At the DFT-r2SCAN level, Pd₆Au₃Ga in P2₁/m shows a partial DOS of Pd 4d states at EF per eV and Pd atom of 0.55, a partial DOS of Au 5d states at EF per eV and Au atom of 0.21, a partial DOS of Ga 4s states at EF per eV and Ga atom of 0.13 and a partial DOS of Ga 4p states at EF per eV and Ga atom of 0.22.

At the DFT-r2SCAN level, Ta₇Ir in Pm3̄ shows a R(450 nm) of 61 %, a R(550 nm) of 60 %, a R(633 nm) of 59 % and a R(650 nm) of 60 %.

At the DFT-r2SCAN level, BaPd₅Sb₂ in Immm shows a Pd–Sb nearest-neighbor distance of 2.57 Å and a Ba–Pd nearest-neighbor distance of 3.47 Å.

According to DFT-r2SCAN, La5Au3Al17 in I4mm (remark: metallic, and in good metals electrons carry most of the heat) has a bulk-to-shear modulus ratio of 1.76, a longitudinal sound velocity of 5.16 km/s, a vt of 2.94 km/s, a mean sound speed of 3.26 km/s, a Debye temperature of 352 K and a κph,min of 0.81 W/m-K.